We ran rev-vdW-DF2 on the band of the Ru-C stretch of CH bonded to two C and Ru (mixed with the skeletal bend at CH bonded to two C and Ru; the higher in wavenumber of 2 such; one mode per cell) at the reacting site after the step Ru(chd)(CO)3 → Ru(chd)(CO)2* + CO (chd = 1,3-cyclohexadiene) on hydroxylated α-Al2O3(0001) slab bearing 15.3 bridging OH per square nanometer of surface (1.4 nm² supercell) (remark: such values missed their lab check in r2SCAN+rVV10; the product may have lower forms; less sure, as it couples to atoms that were held) and found that its vibrational frequency in the harmonic approximation is 428 1/cm.
When the surface reaction RuCl(CO)3(ads) + AlH3Cl(ads) → RuHCl(CO)3(ads) + AlH2Cl(ads) on Al/Ru-terminated RuAl(110) is calculated with optB88-vdW//rev-vdW-DF2 (remark: this method puts whole depositions too far uphill), the ΔE of reaction with adsorbates at infinite separation is -0.53 eV.
When an Ir dopant on a Nb site (Ir_Nb) in Nb4N3 (space group I4/mmm) (lowest-energy inequivalent site, rich limits bounded by the elemental phases or spontaneous vacancy formation, competing compounds not considered) is calculated with RPBE on r²SCAN geometries (remark: not checked against measurements), the heat of solution of bulk iridium at the Nb-rich limit is 3.00 eV and the heat of solution of bulk iridium at the N-rich limit is 1.63 eV.
When the reaction NH2(surface) + 1/2 F2(g) → F(surface) + 1/2 N2(g) + H2(g) on GaN(10-10), with one NH2 on each top Ga and one H on each top N, after replacing 2.0 NH2 per nm² by F (0.99 nm² cell) is calculated with rev-vdW-DF2//r²SCAN+rVV10 (remark: not checked against measurements), the mean ΔE_rxn from zero up to this coverage is -2.78 eV.
We ran r²SCAN+rVV10//rev-vdW-DF2 on Si3H8(ads) on NbSi2(10-12) (Si-term., 3.9 N(CH3)2/nm² preadsorbed) (1.53 nm² surface supercell) (remark: the same calculation in rev-vdW-DF2 missed its lab check on clean surfaces; an adsorbed state may be short-lived; it may split as it lands; it binds differently on the clean surface) and found that its shift in adsorption energy vs. the clean surface (positive if weaker) is 1.15 eV.
When CH3CH2I* → CH2CH2I* + H* on Ru(0001) precovered with 9.8 O/nm² (1.02 nm² surface supercell) is calculated with RPBE//rev-vdW-DF2 (remark: not checked against measurements), the ΔE of reaction with adsorbates at infinite separation is 1.17 eV.
We ran BEEF-vdW on rev-vdW-DF2 geometries on an ordered monolayer of the alcohol C10H5F17O (R-OH → RO* + ½ H2, R = 1H,1H,2H,2H-perfluorodecyl) on Ta(110) (clean surface) (molecules packed at 3.26 per nm², 1 to a cell) (remark: not checked against measurements) and found that its energy change per molecule on reaction of the gas with the uncoated surface (negative if energy is released) is -2.90 eV and its work function of the surface without the monolayer is 5.00 eV.
We ran r²SCAN molecular dynamics on one impact of a neutral 50 eV Ar atom on uncovered Cu(111) substrate (projectile launched perpendicular to the surface, aimed to miss one top-layer copper atom by 1.39 Å and another by 1.43 Å, 0 K target, depths taken from the highest host atom, negative above it) (remark: one trajectory, not a mean) and found that its projectile–nearest-atom separation at 29.2 fs is 1.64 Å, its projectile–nearest-atom separation at 38.8 fs is 1.45 Å, its projectile–nearest-atom separation at 70.4 fs is 2.55 Å, its projectile–nearest-atom separation at 108.5 fs is 3.07 Å, its projectile–nearest-atom separation at 126.2 fs is 3.49 Å and its projectile–nearest-atom separation at 160.7 fs is 4.34 Å.
We ran r2SCAN on the V_C–N complex in Ti2AlC (space group P63/mmc) (remark: not checked against measurements) and found that its log₁₀ cv for 50% N trapping at 100 °C (cv in vacancies per host atom) is -54.7, its log₁₀ cv for 50% N trapping at 400 °C (cv in vacancies per host atom) is -30.6 and its log₁₀ cv for 50% N trapping at 800 °C (cv in vacancies per host atom) is -19.4.
When the reaction O-AlEt2* + O3 → O-AlEt(CH2CH2-OOOH)* (oxidant's insertion; following O-H* + AlEt3 → O-AlEt2* + C2H6; the grafted Al is bonded to one O and one OH of the surface) on α-cristobalite SiO2(101) with 4.9 single silanols per nm² (1.63 nm² cell) is calculated with r²SCAN+rVV10, the product-state bond length of the newly formed C–O bond is 1.49 Å and the product-state bond length of the newly formed H–O bond is 0.98 Å.
We ran harmonic transition-state theory on rev-vdW-DF2 on the reaction Cu(hfac)(cod)* → Cu(cod)* + hfac* on Al-terminated θ-CuAl2(001) precovered with 1.6 CH3CH(CH2)CH3 per nm² (1.83 nm² cell, cod: 1,5-cyclooctadiene, hfac: hexafluoroacetylacetonate) (remark: this method missed its lab check on clean surfaces' barriers; the surface itself rearranges; an adsorbed state may be short-lived; it may split as it lands; the layer has a lower arrangement that the search missed; the layer rearranges into a lower form than its reference; no saddle was found on the path; may be too fast, as any rise to the separated fragments isn't counted) and found that its log10(kf/s⁻¹) at 200 °C is 12.6, its log10(kf/s⁻¹) at 300 °C is 12.8 and its log10(kf/s⁻¹) at 400 °C is 12.9.
We ran HSE06 on r²SCAN geometries on a Zn atom (bonded to 4 O; 3.14 Å from the defect) at an O vacancy (charge +2; the missing O was bonded to 1 Ga and 2 Zn; nearest metals Zn at 2.4 Å, Zn at 2.5 Å, Ga at 3.0 Å, Zn at 3.1 Å and Ga at 3.3 Å) in a-In–Ga–Zn–O with cation ratio In:Ga:Zn = 1:1:2 (remark: such values missed their lab check; a learned potential made the glass) and found that its ⁶⁷Zn quadrupolar coupling constant C_Q is 21.1 MHz.
When a regular Sn-Al bond with added F near the interface of amorphous Al2O3 on SnO(001) (0.7 Å into the SnO from interface 1) is calculated with HSE06+D3(BJ) (remark: one site in one model; the passivant doesn't stay bonded at the defect), the total spin magnetic moment (q = -1) is 0.00 Bohr magnetons, the nearest-neighbor distance of the F atom, to Al, charge state -1 is 1.772 Å and the IAO partial charge on F (charge state -1) is -0.61 e.
We ran r2SCAN on migration of the Mn interstitial in NbN (space group P-6m2) and found that its QTAIM (Bader) net atomic charge of Mn at the saddle point is 0.30 e, its μ(Mn) at the transition state is 0.9 Bohr magnetons, its V_rel (saddle point) is 18.9 Å3, its d_min(Mn-N) at the TS is 1.77 Å and its d_min(Mn-Nb) at the TS is 1.91 Å.
We ran r2SCAN on an In atom (bonded to 5 O and 1 H; to 5 O without the defect; 1.80 Å from the defect) at an O vacancy holding one H (charge +1; as H on metal; the missing O was bonded to 3 In and 1 Zn; nearest metals In at 1.8 Å, In at 2.0 Å, Zn at 2.2 Å, In at 2.4 Å and In at 3.4 Å) in amorphous InZnO_x (In/Zn = 5/1) (remark: such values missed their lab check, which had only other elements; a learned potential made the glass; includes a lasting rearrangement of the glass) and found that its QCC C_Q for In-115 is -165 MHz and its EFG asymmetry parameter η is 0.87.
We ran r2SCAN on an O atom (bonded to 2 In and 1 Ga; 3.04 Å from the defect) at an O vacancy (charge 0; the missing O was bonded to 3 Ga; nearest metals Ga at 1.4 Å, Ga at 1.8 Å, Ga at 2.2 Å, Ga at 3.4 Å and Ga at 3.4 Å) in amorphous In-Ga oxide (In:Ga = 1:5) (remark: such values missed their lab check; a learned potential made the glass) and found that its oxygen-17 quadrupolar coupling C_Q is 4.40 MHz and its EFG asymmetry parameter η is 0.76.